{"compound": "orthorhombic Pb2TiSnO6", "space_group": "Pmm2", "system": "-1.5% biaxial strain in the (001) plane", "method": "SevenNet-l3i5 (machine-learned potential)", "strain energy [meV atom⁻¹]": 0.232, "half-trace of the in-plane stress tensor (compression negative) [GPa]": 1.403}
{"compound": "Si4GeC3", "space_group": "P-43m", "system": "+1% biaxial strain in the (001) plane", "method": "CHGNet 0.3.0 (machine-learned potential)", "strain energy [meV atom⁻¹]": 1.142, "half-trace of the in-plane stress tensor (compression negative) [GPa]": 1.511}